transition-state theory on optB88-vdW//r²SCAN+rVV10 (no better than guessing on published processes) run on uncovered Ru(0001) compared with a SiOCH surrogate, methylated amorphous SiO₂ carrying 2.8 Si-bound CH₃ and 1.4 OH per nm², initial uptake of bis(cyclopentadienyl)ruthenium after the inhibitor 3-hexyne (100 Pa; a full layer wherever it stays), p_precursor = 10 Pa (remark: r2SCAN+rVV10 missed its lab check on sticking probabilities; first steps on ideal surfaces, not a film's selectivity; one patch of a glass that a learned potential made; the slab may have a lower form; this approach missed its lab check on selectivity; uptake on Ru(0001) is rough; uptake on SiOCH may be too low) finished: orders of magnitude by which uptake on Ru(0001) is faster than on SiOCH at 150 °C = -11.5, orders of magnitude by which uptake on Ru(0001) is faster than on SiOCH at 250 °C = -10.3, orders of magnitude by which uptake on Ru(0001) is faster than on SiOCH at 350 °C = -9.2